Calculated properties

| compound | case | theory | remark | O 1s XPS binding energy shift (initial-state approximation) referenced to the mean of all O sites in the defect-free film [eV] | initial-state ΔBE(O 1s) vs. the same atom without the defect [eV] |
|---|---|---|---|---|---|
| amorphous InGaZnO₄ (a-InGaZnO₄) | O atom (of a hydroxyl; neighbours Ga at 1.95 Å (which has 4 O), In at 2.24 Å (6 O), In at 2.57 Å (5 O); H at 0.969 Å; 0.97 Å from the defect) at interstitial H (charge +1; as a hydroxyl; nearest metals Ga at 2.5 Å, In at 2.6 Å, In at 2.8 Å, Zn at 2.8 Å and Ga at 2.8 Å) | r2SCAN meta-GGA | not checked against measurements; a learned potential made the glass; without the cell's charged background, about 0.2 eV higher per unit of positive charge; with the core hole its sign may differ | 1.24 | 1.73 |